Calculated properties

[DFT-PBE] tetragonal dimanganese antimonide (P4/nmm) (remark: not the ground state): density of electronic states g(E) within roughly 0.2 eV on either side of the Fermi level = 0.907 states/eV per atom, spin polarization around the Fermi energy = -43.41 %, maximum spin magnetic moment on a single atom = 3.117 μ_B [measured: ordered moment 3.9 μB (for Mn, site II, neutron diffraction)]
[PBE+U] orthorhombic CdCoTi2O6 (Pmc2_1): net magnetic moment μ = 0.30 Bohr magnetons per atom
[DFT-PBE] WMoO6, free-standing 2D crystal, in-plane ε_xx = ε_yy = +1.5%: calculated E_g (direct) = 2.553 eV
[HSE06@PBE] gallium(II) selenide (GaSe), free-standing 2D crystal, in-plane ε_xx = ε_yy = -1%: ionization energy = 6.36 eV
[DFT (LDA)] rhombohedral Fe2Co4InPb (R-3m): calculated band-gap energy = 0.00 eV
[DFT-HSE06] TiSn3O8 (C222): calculated E_g (direct) = 4.036 eV
[DFT-r2SCAN] trigonal ZrMoCN (P3m1): formation energy per atom = -0.55 eV per atom
[rSCAN] orthorhombic HfNb3O8 (Immm), at 3 GPa: density of electronic states g(E) within roughly 0.4 eV on either side of the Fermi level = 0.433 states/eV per atom
[r2SCAN+D3(BJ)] In2AlGaAsSb3 (Amm2): calculated band-gap energy = 0.00 eV
[HSE06@PBE] antimony(III) sulfide (Sb2S3), free-standing 2D crystal, ε = +1.6% along the shortest lattice translation, zero transverse strain: calculated E_g (direct) = 1.460 eV
[RPBE+D3] Bi2Se2Te, free-standing 2D crystal, in-plane ε_xx = ε_yy = -1.6%: E_strain = 4.463 meV per atom, avg. in-plane σ_2D (tension > 0) = -1.339 N/m
[MACE-MPA-0 (machine-learned potential)] tetragonal Ba2RuNbO6 (P4/mmm): shear modulus (VRH average) = 70.69 GPa, modulus of elasticity (Hill average) = 184.1 GPa, elastic modulus C11 = 256.0 GPa, elastic modulus C12 = 105.0 GPa, elastic modulus C13 = 113.8 GPa, elastic modulus C33 = 220.7 GPa
[DFT (LDA)] trigonal V4Se3Te5 (P3m1): density of electronic states g(E) within roughly 0.4 eV on either side of the Fermi level = 0.774 states/eV per atom, spin polarization around the Fermi energy = -8.48 %, maximum spin magnetic moment on a single atom = 0.545 μ_B
[DFT-PBEsol] tetragonal AgLiMnS2 (I-4m2) (remark: not the ground state): formation energy per atom = -0.35 eV per atom
[DFT-PBE] α-Al2O3 (R-3c), at 10 GPa: unit-cell parameter a = 4.747 Å, c-axis length = 12.94 Å, crystallographic density D_x = 4.025 g/cm3, average nearest-neighbour interatomic distance = 1.849 Å, mean distance d_avg of the 6 nearest atoms from the Al site = 1.907 Å [measured: Al2O3 (corundum, R-3c) at ambient pressure: density 4 g/cm³ (298 K); Al2O3 (α (corundum), R-3c) at ambient pressure: a = 4.759 Å]
[DFT-PBEsol] hexagonal cadmium telluride: unit-cell parameter a = 4.587 Å, c-axis length = 7.522 Å, crystallographic density D_x = 5.814 g/cm3, average nearest-neighbour interatomic distance = 2.812 Å [measured: a = 4.57, c = 7.47 Å (hexagonal), density 5.9 g/cm³ (wurtzite, 300 K)]
[DFT-PBEsol] tetragonal SiPd (I-4m2): crystallographic density D_x = 7.353 g/cm3, average nearest-neighbour interatomic distance = 2.480 Å, unit-cell parameter a = 4.779 Å, c-axis length = 2.659 Å, mean distance d_avg of the 6 nearest atoms from the Pd site = 2.540 Å [measured: SiPd (MnP type, Pnma): density 7.693 g/cm³ (X-ray density)]
[MACE-MPA-0+D3(BJ) (machine-learned potential)] monoclinic Y3InN4 (C2/m), C2/m ordered phase, 42% dissimilar pairs: V/N = 14.0 A^3/atom
[DFT-r2SCAN] orthorhombic HfMoTi2O8 (Pmmm): crystallographic density D_x = 6.133 g/cm3, average nearest-neighbour interatomic distance = 1.992 Å, unit-cell parameter a = 3.102 Å, lattice parameter b = 6.571 Å, c-axis length = 6.619 Å, mean distance d_avg of the 6 nearest atoms from the Mo site = 2.007 Å
[DFT-r2SCAN] cubic manganese metal (Mn) (Fm-3m): density of states at the Fermi energy = 1.327 states/eV per atom, mean Fermi speed = 4.328 10⁵ m/s
[DFT (LDA)] Bi2RuAlO6 (P4/mmm), on the lattice of Bi2RuFeO6: density of electronic states g(E) within roughly 0.2 eV on either side of the Fermi level = 0.404 states/eV per atom
[DFT (LDA)] TiSiO4 (F-43m): ν_H = 0.402, aggregate compressional wave velocity V_P = 9.049 km/s, isotropic aggregate V_S = 3.663 km/s, Θ_D (elastic) = 452.6 K
[DFT-HSE06] Al3NPAs (P3m1), -1.2% uniaxial strain along [0001]: calculated E_g (direct) = 0.166 eV
[HSE06@PBE] trigonal silicon diselenide (SiSe2) (P3_121): calculated band-gap energy = 2.56 eV [measured: SiSe2 (phase not stated): band gap 2.4 eV]